Calculated properties

rhombohedral TiAl4(11-20) (space group R-3m), slab thickness = 5.9 Å by DFT-PBE → work function 3.92 eV
CoPtCu (space group P3m1), (11-20) surface, 5.3 Å film by DFT-PBEsol → work function 4.80 eV